First-principles data

1. TiSi<sub>2</sub> [Fddd], freestanding (001) thin film (t = 2.98 nm), with a the shortest axis and c the longest, 14 atomic layers, with 5.1 H atoms/nm² adsorbed in an ordered layer on the top face: RPBE on rescaled r2SCAN geometries electronic density of states D(E<sub>F</sub>) per atom of the conducting material 0.440 states/(eV atom)